First-principles data

## H_i near the pseudomorphic Si0.75Ge0.25/Si(001) interface, 1.3 Å into the Si0.75Ge0.25 from interface 1, 2 Si neighbours at charge +1, 1 Si at charge -1
TASK results
remark: one site in one model; its depth differs with its charge; the same calculation in HSE06 missed its lab check
+1/-1 CTL relative to the Si0.75Ge0.25 VBM: 0.41 eV

## clean TiN(100) surface, reaction WCl5 → WCl4* + Cl*, lateral cell area: 1.16 nm²
r²SCAN+rVV10 results
d_TS(W–Cl) of the bond cleaved in the reaction: 3.32 Å
lower bound on the magnitude of the imaginary vibrational frequency at the transition state: 62 1/cm
ZPE correction to E_TS (reference: separated reactants): 0.04 eV